compound	symmetry	functional	result
MnScInTe$_{3}$	Cmcm	r²SCAN+rVV10	elastic constant (C11) 58.9 GPa; elastic constant (C12) 20.3 GPa; elastic constant (C13) 15.3 GPa; elastic constant (C22) 37.7 GPa; elastic constant (C23) 15.9 GPa; elastic constant (C33) 67.4 GPa
SrCe$_{2}$PN$_{5}$	I4/mcm	r²SCAN	energy above hull 0.0 meV/atom; cohesive energy 5.53 eV/atom; density 6.47 g/cm³